{"formula": "hydroxylated monoclinic HfO2 (001) facet with 7.6 μ-OH groups per nm²", "case": "C atom (bonded to 2 O and C) of intact adsorbed acetic acid, surface coverage 0.95 nm⁻²", "xc": "r2SCAN ΔSCF on r2SCAN+rVV10 geometries", "remark": "not checked against measurements; at best metastable, as a reacted form is lower; less sure, as electrons probably drifted into a level that the hole pulls down", "C 1s binding energy shift relative to C bonded to 2 O and C in gas-phase AcOH [eV]": -0.64, "C 1s BE shift due to final-state effects (ref. C bound to 2 O and C in AcOH vapour) [eV]": -1.78}
{"formula": "bare Co(0001) surface", "case": "C atom (in C3H9Si; bonded to 3 H and Si; one of 3 alike) of the adsorbed product of the step SiHMe3 → SiMe3* + H*, surface coverage 1.19 nm⁻²", "xc": "PBEsol ΔSCF on r2SCAN+rVV10 geometries", "remark": "not checked against measurements; the product may have lower forms", "core-level C 1s binding-energy shift (relative to C bonded to 3 H and Si in gaseous SiHMe3, after adding the adsorbate-free surface's work function) [eV]": -1.47}
{"formula": "hydroxylated (0001)-oriented α-Al2O3 slab with 5.1 singly coordinated and 5.1 bridging OH groups per nm²", "case": "C atom (in C6H8N, which has no bond to the surface; bonded to 2 C and N) of reacted aniline (turned into C6H8N (with H from the slab, with no bond to the surface)), surface coverage 0.73 nm⁻²", "xc": "r2SCAN ΔSCF on r2SCAN+rVV10 geometries", "remark": "not checked against measurements; other products may be lower", "C 1s XPS chemical shift with respect to aniline in the gas phase (C bonded to N and 2 C) [eV]": 0.93, "initial-state part of the C 1s shift (relative to C bonded to N and 2 C in gaseous aniline) [eV]": 1.76, "final-state (screening) part of the C 1s shift (relative to C bonded to N and 2 C in gaseous aniline) [eV]": -0.83}
{"formula": "β-Si3N4(10-10) with 4.5 NH2 and 4.5 NH per nm²", "case": "C atom (in C5H7O2, which has no bond to the surface; bonded to O and 2 C; one of 2 alike) of reacted acetylacetone (enol) (split into C5H7O2 (with no bond to the surface) and H (on N)), coverage 0.76 per nm²", "xc": "HSE06 ΔSCF on r2SCAN+rVV10 geometries", "remark": "not checked against measurements; other products may be lower", "C 1s binding energy shift referenced to the C bonded to O and 2 C in gas-phase Hacac, C-O bond length 1.25 Å, C-C bond lengths 1.43 to 1.50 Å [eV]": -2.08}
{"formula": "bare Ru(0001) surface", "case": "C atom (bonded to 3 H and C; C-C 1.51 Å) of intact adsorbed (3-aminopropyl)triethoxysilane, surface coverage 0.63 nm⁻²", "xc": "r2SCAN ΔSCF on r2SCAN+rVV10 geometries", "remark": "not checked against measurements; a charge-transfer final state, so the main line may lie higher", "core-level C 1s binding-energy shift (relative to C bonded to 3 H and C in gaseous APTES, after adding the adsorbate-free surface's work function) [eV]": 1.39, "final-state (screening) part of the C 1s shift (relative to C bonded to 3 H and C in gaseous APTES, after adding the adsorbate-free surface's work function) [eV]": -0.96}
{"formula": "bare Pt(111) surface", "case": "C atom (bonded to 3 H and C; one of 2 alike) of intact adsorbed iPrOH, surface coverage 0.94 nm⁻²", "xc": "PBEsol ΔSCF on r2SCAN+rVV10 geometries", "remark": "not checked against measurements", "core-level C 1s binding-energy shift (relative to C bonded to 3 H and C in gaseous iPrOH, a mean over 2 such atoms, after adding the adsorbate-free surface's work function) [eV]": -0.82}
{"formula": "hydroxylated (001) face of anatase-phase TiO2 bearing 4.7 terminal OH groups per square nanometer", "case": "C atom (in C2H7O3Ti; bonded to 3 H and O; one of 2 alike) of the adsorbed product of the step O-Ti(OMe)3* + H2O → O-Ti(OH)(OMe)2* + MeOH (earlier: Ti(OMe)4 monomer binds at O-H and loses OMe as MeOH), surface coverage 0.78 nm⁻²", "xc": "PBEsol ΔSCF on r2SCAN+rVV10 geometries", "remark": "not checked against measurements; the real surface's full reconstruction is left out; the product may have lower forms", "core-level C 1s binding-energy shift (relative to C bonded to 3 H and O in gaseous Ti(OMe)4) [eV]": -0.37}
{"formula": "0.25 ML O(fcc)/Ir(111)-(2×2)", "case": "C atom (bonded to 3 H and C) of intact adsorbed HNEtMe, surface coverage 0.98 nm⁻²", "xc": "RPBE ΔSCF on r2SCAN+rVV10 geometries", "remark": "not checked against measurements; the hole is probably overscreened in this small cell", "core-level C 1s binding-energy shift (relative to C bonded to 3 H and C in gaseous HNEtMe, after adding the adsorbate-free surface's work function) [eV]": 0.10}
{"formula": "Si(100)-(2×1), with one NH2 and one H on each dimer, and every NH2 on the same side of the row", "case": "C atom (in C5H2F6O2; bonded to 2 C and O) of reacted hexafluoroacetylacetone (enol) (inserted into a surface Si-Si bond), coverage 0.85 per nm²", "xc": "r2SCAN ΔSCF on r2SCAN+rVV10 geometries", "remark": "not checked against measurements; other products may be lower; less sure, as electrons probably drifted into a level that the hole pulls down", "BE(C 1s) minus that of C bonded to O and 2 C in H(hfac) gas with non-H neighbors at 1.31, 1.36 and 1.52 Å [eV]": -3.23, "final-state (screening) part of the C 1s shift (relative to C bonded to O and 2 C in gaseous Hhfac, 1.31, 1.36 and 1.52 Å from its heavy neighbours) [eV]": -1.65}
{"formula": "bare W(110) surface", "case": "C atom (in C8H23N4Ti; bonded to 3 H and N; one of 6 alike) of reacted Ti(NMe2)4 (split into C8H23N4Ti (on W) and H (on W)), surface coverage 0.88 nm⁻²", "xc": "r2SCAN ΔSCF on r2SCAN+rVV10 geometries", "remark": "not checked against measurements; other products may be lower; the hole is probably overscreened in this small cell; a charge-transfer final state, so the main line may lie higher", "core-level C 1s binding-energy shift (relative to C bonded to 3 H and N in gaseous Ti(NMe2)4, a mean over 8 such atoms, after adding the adsorbate-free surface's work function) [eV]": 0.54, "final-state (screening) part of the C 1s shift (relative to C bonded to 3 H and N in gaseous Ti(NMe2)4, a mean over 8 such atoms, after adding the adsorbate-free surface's work function) [eV]": -1.51}
{"formula": "clean (110) surface of RuAl", "case": "C atom (bonded to O and 2 C) of intact adsorbed phenol, surface coverage 1.00 nm⁻²", "xc": "PBEsol ΔSCF on r2SCAN+rVV10 geometries", "remark": "not checked against measurements", "core-level C 1s binding-energy shift (relative to C bonded to O and 2 C in gaseous phenol, after adding the adsorbate-free surface's work function) [eV]": -1.45}
{"formula": "pristine (001) facet of C54-type TiSi2", "case": "C atom (bonded to 3 H and N; one of 8 alike) of intact adsorbed Ti(NMe2)4, surface coverage 0.64 nm⁻²", "xc": "r2SCAN ΔSCF on r2SCAN+rVV10 geometries", "remark": "not checked against measurements; the thin slab distorts; the surface is metastable, as it has a lower form; partly dissociated, with a bond stretched by over 18%", "core-level C 1s binding-energy shift (relative to C bonded to 3 H and N in gaseous Ti(NMe2)4, a mean over 8 such atoms, after adding the adsorbate-free surface's work function) [eV]": -1.57, "initial-state part of the C 1s shift (relative to C bonded to 3 H and N in gaseous Ti(NMe2)4, a mean over 8 such atoms, after adding the adsorbate-free surface's work function) [eV]": 0.49, "final-state (screening) part of the C 1s shift (relative to C bonded to 3 H and N in gaseous Ti(NMe2)4, a mean over 8 such atoms, after adding the adsorbate-free surface's work function) [eV]": -2.06}
{"formula": "bare monoclinic ZrO2(-111)", "case": "C atom (bonded to 3 F and C; one of 2 alike) of intact adsorbed hexafluoroacetylacetone (enol), coverage 0.75 per nm²", "xc": "HSE06 ΔSCF on r2SCAN+rVV10 geometries", "remark": "not checked against measurements; at best metastable, as a reacted form is lower", "C 1s chemical shift relative to C bonded to 3 F and C in gas-phase Hhfac, mean of 2 such atoms [eV]": -1.66}
{"formula": "bare CoSi2(111), ending in a Si-Co-Si trilayer", "case": "C atom (bonded to H and 2 C; one of 4 alike) of intact adsorbed HfCp(NMe2)3, coverage 0.91 per nm²", "xc": "RPBE ΔSCF on r2SCAN+rVV10 geometries", "remark": "not checked against measurements; partly dissociated, with a bond stretched by over 18%; the hole is probably overscreened in this small cell; a charge-transfer final state, so the main line may lie higher", "core-level C 1s binding-energy shift (relative to C bonded to H, 2 C and Hf in gaseous HfCp(NMe2)3, after adding the adsorbate-free surface's work function) [eV]": -0.77}
{"formula": "a-SiO2 (4.1 OH/nm²)", "case": "C atom (in C2H5OSb; bonded to 2 H, O and C) of the adsorbed product of the step O-H* + O-Sb(OEt)2* → (O)2Sb(OEt)* + EtOH (earlier: Sb(OEt)3 binds at O-H and loses OEt as EtOH), surface coverage 0.69 nm⁻²", "xc": "PBEsol ΔSCF on r2SCAN+rVV10 geometries", "remark": "not checked against measurements; one small patch, and a learned potential made the glass; the surface is metastable, as it has a lower form; the product may have lower forms; less sure, as electrons probably drifted into a level that the hole pulls down", "core-level C 1s binding-energy shift (relative to C bonded to 2 H, O and C in gaseous Sb(OEt)3) [eV]": -0.04}
{"formula": "zinc-blende BN", "case": "complex formed by a carbon-for-nitrogen substitution and a silicon-for-boron substitution, charge 0, atom: C with 3 B at 1.55 Å and 1 Si at 1.69 Å, part of the defect", "xc": "PBEsol ΔSCF on r2SCAN geometries", "remark": "such values missed their lab check", "C 1s core-level binding energy shift relative to substitutional C on the N site in charge state -1 [eV]": 1.13}